{"compound": "Mg2Rh2B", "space_group": "Cmmm", "method": "r2SCAN", "remark": "elastically unstable", "elastic constant C44 [GPa]": -19.1, "elastic constant C55 [GPa]": 68.9, "elastic constant C66 [GPa]": 8.6}
{"compound": "C20H20CuF6N4P", "space_group": "I-4", "method": "r2SCAN+rVV10 shifted to the HSE06 gap", "ordinary refractive index at 589 nm": 1.80, "n_c(589 nm)": 1.74}
{"compound": "NpCm₂N₄", "space_group": "Pbam", "method": "r2SCAN", "nearest-neighbour Np–N distance [Å]": 2.05, "minimum Cm–N interatomic distance [Å]": 2.37}
{"compound": "potassium rhodium oxide (K₈Rh₃O₈)", "space_group": "C2/m", "method": "r2SCAN", "Rh 4d contribution to N(E_F) in states per eV per Rh atom": 2.10, "O 2p contribution to N(E_F) in states per eV per O atom": 0.69}
{"compound": "intermetallic Ba₃AgGa", "space_group": "C2/m", "method": "r2SCAN", "electric field gradient V_zz at Ag [×10²¹ V/m²]": -4.86, "η of the EFG at Ag": 0.36, "electric field gradient V_zz at Ga [×10²¹ V/m²]": 3.87, "η of the EFG at Ga": 0.75, "magnitude of C_Q(Ga) [MHz]": 16.0, "highest nuclear quadrupole resonance frequency of gallium [MHz]": 8.73}
{"compound": "PuF3", "space_group": "P63/mmc", "method": "r2SCAN+U", "fully spin-polarised energy range at the top of the valence band [eV]": 3.67, "conduction band edge splitting ΔE_c between spin channels [eV]": 1.74}
{"compound": "intermetallic TiMn₂Al₅", "space_group": "I4/mmm", "method": "r2SCAN", "B_0 [GPa]": 112}
{"compound": "barium copper tungsten oxide (Ba₂CuWO₆)", "space_group": "C2/m", "method": "r2SCAN", "spacing between the uppermost valence band and the next one of like spin [eV]": 0.42}
{"compound": "MgTe₆O₁₃", "space_group": "R3̄", "method": "r2SCAN", "nearest-neighbour Te–O distance [Å]": 1.86, "nearest-neighbour Mg–O distance [Å]": 2.07}
{"compound": "intermetallic Y₂Pd₄Al₅", "space_group": "Fmmm", "method": "r2SCAN", "electric field gradient V_zz at Y [×10²¹ V/m²]": 10.2, "η of the EFG at Y": 0.05, "electric field gradient V_zz at Pd [×10²¹ V/m²]": -2.79, "η of the EFG at Pd": 0.93, "magnitude of C_Q(Pd) [MHz]": 44.5, "highest nuclear quadrupole resonance frequency of palladium [MHz]": 11.9}
{"compound": "RbDy(CO₃)₂", "space_group": "C2/c", "method": "r2SCAN", "ΔH_f [eV/atom]": -2.33}
{"compound": "intermetallic CaLa₂Pd₂", "space_group": "P4/mbm", "method": "r2SCAN", "ΔH_f [eV/atom]": -0.67}
{"compound": "yttrium silver germanide (YAgGe₂)", "space_group": "P4/mmm", "method": "r2SCAN", "bare plasma frequency ω_pl [eV]": 6.12, "root-mean-square Fermi velocity [×10⁵ m/s]": 8.45, "ρ_0 × λ [×10⁻¹⁶ Ω m²]": 11.8, "plasma frequency along the direction where it is lowest [eV]": 6.02, "largest principal plasma frequency [eV]": 6.31, "ρλ along the most favorable axis [×10⁻¹⁶ Ω m²]": 10.5}
{"compound": "Sc4BiAs2", "space_group": "Cmcm", "method": "r2SCAN", "mean Bader basin volume V_Bader of Sc [Å^3]": 13.9, "mean Bader basin volume V_Bader of Bi [Å^3]": 42.8, "mean Bader basin volume V_Bader of As [Å^3]": 31.8}
{"compound": "Ca2HoSbO6", "space_group": "R3", "method": "r2SCAN", "CBM effective mass [mₑ]": 0.48}
{"compound": "Ca2Rh4ZnAs3", "space_group": "P-4m2", "method": "r2SCAN", "elastic constant C11 [GPa]": 167, "elastic constant C12 [GPa]": 98.1, "elastic constant C13 [GPa]": 116, "elastic constant C33 [GPa]": 188, "elastic constant C44 [GPa]": 41.7, "elastic constant C66 [GPa]": 47.3}
{"compound": "strontium bismuth oxide (Sr₅Bi₂O₂)", "space_group": "P4/mmm", "method": "r2SCAN+rVV10", "CBM effective mass [mₑ]": 0.24}
{"compound": "silver tin telluride (Ag₁₄Sn₂Te₉)", "space_group": "P1̄", "method": "r2SCAN+rVV10 shifted to the HSE06 gap", "n(589 nm) at 45° from the a axis": 3.89, "refractive index n for 589 nm light polarised at 40° to the c axis": 3.99, "refractive index at 589 nm in a direction 39° from the b axis": 4.74}
{"compound": "intermetallic Ti₈Nb", "space_group": "I4/mmm", "method": "r2SCAN", "interband ε_2 at 0.5 eV": 46, "interband ε_2 at 0.75 eV": 34, "interband ε_2 at 1 eV": 33, "interband ε_2 at 1.25 eV": 35, "interband ε_2 at 1.5 eV": 25, "interband ε_2 at 2 eV": 18}
{"compound": "intermetallic HfMo₂Ga₂", "space_group": "P4/mbm", "method": "r2SCAN", "density of states at the Fermi level [per eV per atom]": 0.37}
{"compound": "NaHBrCl", "space_group": "Cm", "method": "r2SCAN+rVV10", "CBM effective mass [mₑ]": 0.38}
{"compound": "silver copper tin selenide (Ag₄CuSn₃Se₈)", "space_group": "C2/m", "method": "r2SCAN", "atomic volume [Å^3/atom]": 22.2}
{"compound": "K2Ti(OH)6", "space_group": "R-3", "method": "r2SCAN+rVV10", "electric field gradient V_zz at K [×10²¹ V/m²]": 2.80, "η of the EFG at K": 0.00, "magnitude of C_Q(K) [MHz]": 4.09, "highest nuclear quadrupole resonance frequency of potassium [MHz]": 2.04, "electric field gradient V_zz at Ti [×10²¹ V/m²]": -0.42, "η of the EFG at Ti": 0.00}
{"compound": "calcium iridium boride (CaIr₁₂B₆)", "space_group": "R3̄m", "system": "iridium-193 Mössbauer spectra", "method": "r2SCAN", "average isomer shift relative to Ir metal [mm/s]": -0.33}